First-principles data

At the harmonic transition-state theory on r2SCAN+rVV10//rev-vdW-DF2 level, the reaction Ru(dmpd)* + H* → Ru* + Hdmpd* on Ru(0001) (Hdmpd: 2,4-dimethyl-1,3-pentadiene, dmpd: 2,4-dimethylpentadienyl) (remark: the same calculation in rev-vdW-DF2 missed its lab check on barriers; the saddle is only one stage's, and another may be higher; DFT didn't follow the whole path) shows a log10 of the forward rate constant in s⁻¹ at 200 °C, per site at unit coverages of -3.4, a log10 of the forward rate constant in s⁻¹ at 300 °C, per site at unit coverages of -0.6, a log10 of the forward rate constant in s⁻¹ at 400 °C, per site at unit coverages of 1.3 and a log10 of the reverse rate constant in s⁻¹ at 300 °C, per site at unit coverages of 2.6.

According to harmonic transition-state theory on rev-vdW-DF2, the C–C scission C2(a) → 2 C(a) on the Mo(321) slab (remark: this method missed its lab check on barriers) has a log10(k_1/s⁻¹), forward step, T = 200 °C of -3.6, a log10(k_1/s⁻¹), forward step, T = 300 °C of -0.7, a log10(k_1/s⁻¹), forward step, T = 400 °C of 1.4 and a log10 of the reverse rate constant in s⁻¹ at 300 °C, per site at unit coverages of 1.9.